Simulation summary

PET-OMat-S (machine-learned potential) run on AlCo7 (Fm-3m), -1.5% axial strain in the [001] direction (remark: without LO-TO splitting) finished: highest optical phonon frequency at Γ = 369 cm⁻¹
r2SCAN run on Zn3AuAl2 (R-3m) finished: theoretical band gap = 0.00 eV